Simulation summary

orthorhombic Ta2WMoS8 in Imm2, No. 44, P at the S position (PS) (site 3 of 4), substitution level 1/16
functional: mBEEF
remark: doubtful: it includes the strain energy of another functional's geometry
substitution energy: 2.2 eV

tetragonal MgSc2Ni in P4/mmm, No. 123, Ag at the Mg position (AgMg), substitution level 1/8
functional: HSE06
substitution energy: -0.2 eV

monoclinic Hg2ZnSTe2 in Cm, No. 8, Se at the Te position (SeTe) (site 2 of 4), substitution level 1/12
functional: MS-B86bl
remark: doubtful: it includes the strain energy of another functional's geometry
substitution energy: -0.2 eV

Zr2Ta4C5Si in Pm, Mn substituting for Ta (6-fold site), 1 in 8
functional: HSE06
substitution energy: 2.9 eV

AgCu2 in Cm, Fe substituting for Cu (site 3 of 6), 1 in 24
functional: PBEsol
substitution energy: 0.9 eV

hexagonal ordered InSe0.5S0.5 in P6_3mc, No. 186, Al at the In position (AlIn) (site 1 of 4), substitution level 1/24
functional: rVV10
substitution energy: -0.6 eV

trigonal Hf2TiSiC4 in P3m1, No. 156, Ta at the Ti position (TaTi), substitution level 1/4
functional: r2SCAN
substitution energy: 0.4 eV

Hf2Cr3Al in R-3m, Ge substituting for Al, 1 in 4
functional: HSE06
substitution energy: -0.7 eV